Computed values

We ran r²SCAN+rVV10 on NiSb2Te5 (P-1) and found that its crystal density is 6.51 g cm⁻³, its decomposition energy ΔEd (compound minus competing phases) is 25 meV per atom, its atomization energy per atom is 3.02 eV atom⁻¹ and its total DOS at the Fermi energy is 0.25 per eV per atom. We ran DFT-r2SCAN on Nb4Ge3 (P-3m1) and found that its net magnetic moment μ is 0.0 μ_B/atom. We ran DFT-HSE06 on Ra2Fe3O6(O2) (I-42m) and found that its net magnetic moment μ is 0.1 μ_B/atom. We ran r²SCAN+rVV10 on RuVO5 (Pmm2) and found that its calculated Eg^dir is 0.23 eV. When Cr2ZnN (P63/mmc) is calculated with DFT-PBEsol, the modulus of elasticity in shear is 97 GPa and the elastic modulus is 239 GPa. We ran DFT-r2SCAN on TeO3 (tellurium(VI) oxide) (Fddd) and found that its r2SCAN electronic dielectric constant is 3.36. When Nb2HfO7 (P2_1/c) is calculated with r²SCAN+rVV10, the average volume per atom is 12 Å^3/atom. When SnZr2MgO6 (P2_1/m) is calculated with r²SCAN+rVV10, the calculated Eg^dir is 1.94 eV. We ran r²SCAN+U on V2ZrO5 (Cmcm) and found that its calculated energy band gap is 0.4 eV. When CrAlCoO4 (Imma) is calculated with r²SCAN+U, the net magnetic moment μ is 0.0 μ_B/atom. When YSi5 (P-4m2) is calculated with DFT-r2SCAN, the average volume per atom is 20 Å^3/atom. When RhCu2O2F (P-3m1) is calculated with DFT-r2SCAN, the net magnetic moment μ is 0.0 μ_B/atom. We ran DFT-r2SCAN on RuZnAg2O4 (C2/c) and found that its ΔEf is -0.9 eV atom⁻¹. We ran DFT-r2SCAN on SiP2N4S (P2_1) and found that its net magnetic moment μ is 0.0 μ_B/atom. When InScO3 (R3c) is calculated with DFT-r2SCAN, the crystal density is 5.64 g cm⁻³ and the atomization energy per atom is 5.80 eV atom⁻¹. We ran DFT-r2SCAN on Mn3RhB (Pm-3m) and found that its net magnetic moment μ is 0.0 μ_B/atom. We ran the RPA on a reaction (on r²SCAN's orbitals, with some energies from r²SCAN) on Ga4Mg7 (P-6m2) (remark: from its rivals and with the correction of another form of a product) and found that its energy released by reactive uptake of N2 in the random-phase approximation is 4.25 eV per molecule. When TeSe2 (P-3m1) is calculated with r²SCAN+D4, the net magnetic moment μ is 0.0 μ_B/atom. When Al2DyPBr6 (Cmcm) is calculated with r²SCAN+rVV10, the average volume per atom is 34 Å^3/atom. When AuAl (I41/amd) is calculated with DFT-r2SCAN, the average volume per atom is 17 Å^3/atom. When LuBiMn2Si2O10 (C2) is calculated with DFT-HSE06, the calculated Eg^dir is 3.95 eV, the calculated E_gap with SO coupling is 3.78 eV, the crystal density is 6.38 g cm⁻³ and the decomposition energy ΔEd (compound minus competing phases) is 36 meV per atom. When CmPS3 (P2_1/c) is calculated with r²SCAN+rVV10, the average volume per atom is 24 Å^3/atom. When RbBC8 (P-6) is calculated with r²SCAN+rVV10, the ΔEf is -0.1 eV atom⁻¹. We ran r²SCAN+rVV10 on MoP4 (molybdenum tetraphosphide) (C2/c) (no spin) and found that its crystal density is 4.51 g cm⁻³, its atomization energy per atom is 4.45 eV atom⁻¹ and its total DOS at the Fermi energy is 0.057 per eV per atom.